Simulation summary

monoclinic Cs$_{2}$SrSn$_{2}$Se$_{3}$S (Cm)
functional: PBEsol
mean atomic volume: 33.2 Å3/atom

orthorhombic ordered In$_{0.25}$Al$_{0.75}$As (Amm2)
functional: r2SCAN
mean atomic volume: 24.2 Å3/atom

orthorhombic NbCoMo$_{4}$ (Cmm2), +2.4% equibiaxial strain in (001)
functional: PET-MAD-S 1.6 (machine-learned potential)
E$_{strain}$: 16.44 meV per atom
direction-averaged in-plane stress σ$_{ip}$ (positive for tension): 7.050 GPa

orthorhombic Ag$_{2}$GeSTe$_{2}$ (Cmc2$_{1}$)
functional: HSE06
calculated electronic band gap: 0.64 eV

orthorhombic PtBiTe (Pmn2$_{1}$)
functional: HSE06
mean atomic volume: 26.0 Å3/atom

tetragonal Cs$_{4}$CuAg$_{3}$Po$_{4}$ (I$\bar{4}$2m)
functional: r2SCAN+D3(BJ)-ATM
remark: doubtful: the cell and its end members may not have kept one structure
excess enthalpy over a mechanical mixture of P4/nmm CsAgPo and P4/nmm CsCuPo: 6.378 meV per atom

monoclinic ordered In$_{0.25}$Ga$_{0.75}$As$_{0.25}$Sb$_{0.75}$ (Cm)
functional: optB86b-vdW
remark: doubtful: it includes the strain energy of another functional's geometry
formation energy: 0.01 eV atom⁻¹

tetragonal SrAg$_{2}$Se$_{2}$ (I4/mmm)
functional: BLYP
effective mass of electrons: 0.08 m₀

tetragonal Au$_{2}$PdSn (I$\bar{4}$m2)
functional: LDA
remark: doubtful: it includes the strain energy of another functional's geometry
formation energy: -0.21 eV atom⁻¹

stannite Ag$_{2}$CdSnSe$_{4}$
functional: MS1
formation energy: -0.32 eV atom⁻¹
measured: Ag2CdSnSe4 (orthorhombic, Cmc21): formation enthalpy = -300.8 kJ/mol (298 K, EMF)

trigonal Ca$_{2}$SnTe$_{3}$ (P$\bar{3}$m1)
functional: MVS
directionally averaged hole effective mass (harmonic mean): 0.393 m₀

rhombohedral Ca$_{2}$MgGa$_{3}$ (R$\bar{3}$m)
functional: r2SCAN
calculated electronic band gap: 0.00 eV

tetragonal Sr$_{2}$Cr$_{2}$OS$_{2}$F$_{2}$ (I4/mmm), at 12 GPa
functional: PBEsol+U
net spin moment: 0.89 μB per atom

tetragonal ZrRhAl$_{5}$ (P4/mmm)
functional: HSE06
mean atomic volume: 16.8 Å3/atom

monoclinic Al$_{3}$GaN$_{3}$P (Cm)
functional: r2SCAN+D3(BJ)-ATM
remark: doubtful
directionally averaged hole effective mass (harmonic mean): 0.415 m₀

tetragonal WVIr$_{2}$ (P4/mmm)
functional: HSE06
remark: doubtful: it includes the strain energy of another functional's geometry
formation energy: -0.46 eV atom⁻¹